First-principles data

tetragonal Tl4PbTe3 [I4/mcm, no. 140] by r2SCAN → density 8.75 g/cm³, signed distance to the hull of all other phases (positive above) -16 meV atom⁻¹, cohesion energy 2.65 eV atom⁻¹; vs experiment: density 9.07 g/cm³ (tetragonal, experimental density)
monoclinic CPNF2 [P21/m, no. 11] by r2SCAN+rVV10 → density 2.05 g/cm³, signed distance to the hull of all other phases (positive above) 605 meV atom⁻¹, cohesion energy 4.53 eV atom⁻¹
monoclinic CuFe3O6 [P21, no. 4] by r2SCAN → density 5.50 g/cm³, signed distance to the hull of all other phases (positive above) 49 meV atom⁻¹, cohesion energy 4.87 eV atom⁻¹
ZrTi4Zn2 [I4/mmm] by r2SCAN → density 5.71 g/cm³, cohesion energy 4.05 eV atom⁻¹, total DOS at the Fermi energy 0.69 per eV per atom